First-principles data

- stannite SnMnCu2Se4 [I-42m], biaxial ε_∥ = +2%, (001) plane: N12 magnetic moment per atom 0.6 μB/atom
- GaNi2Pd [P4/mmm]: mBEEF magnetic moment per atom 0.2 μB/atom
- SnCrO4 [Cmmm]: GGA-PBEsol magnetic moment per atom 0.3 μB/atom
- NiCoTe2O2 [P4mm]: LDA+U magnetic moment per atom 0.6 μB/atom